First-principles data

Hf-site Zn near the a-HfO2/a-In3GaZn2O8 interface, a-HfO2 side, 2.5 Å from interface 2, site with 7 O nearest neighbors / HISS (remark: one site in one model; shallow levels aren't counted; includes a wider rearrangement of the stack) / stable charge with the Fermi level at the VBM of amorphous In3GaZn2O8: 0.00 e / stable charge with the Fermi level at the CBM of amorphous In3GaZn2O8: -2 e